{"formula": "In4N3As", "sg": "Pmm2", "xc": "HSE06 hybrid DFT", "computed energy gap [eV]": 0.0}
{"formula": "Pt2CuGa", "sg": "Fmmm", "xc": "HSE06 hybrid DFT", "computed energy gap [eV]": 0.0}
{"formula": "MgCdAg2", "sg": "Fm-3m", "xc": "DFT-LDA", "computed energy gap [eV]": 0.0}
{"formula": "Ti2S", "sg": "P-3m1", "xc": "GGA-PBEsol", "computed energy gap [eV]": 0.0, "experimental value": "Ti2S (Pnnm): band gap = 0 eV (metallic, no gap)"}